| Compound | Space group | Case | Functional | E_surf [J/m^2] |
|---|---|---|---|---|
| LuAuSn | F-43m | (111) surface | r²SCAN+rVV10 | 1.54 |